| compound | space group | method | remark | highest Γ-point phonon frequency [cm^-1] |
|---|---|---|---|---|
| Cd6S5Se | P31m | PBEsol | without LO-TO splitting | 291 |
| Ru2Ir2Co | Immm, orthorhombic | r²SCAN | without LO-TO splitting | 234 |